Calculated properties

formula  symmetry  method  remark  ΔE (vs. R3m phase) [meV/atom]
SiC  P63/mmc, No. 194  rSCAN  doubtful: it includes the strain energy of another functional's geometry  856.0
ordered Mg0.5Zn0.5O  P3m1, No. 156  WC  doubtful: it includes the strain energy of another functional's geometry  -15.68
ZnS  P63/mmc  PBE+D3(BJ)  doubtful: it includes the strain energy of another functional's geometry  274.4
PbTiO3  Amm2, No. 38  BLYP  -  -4.28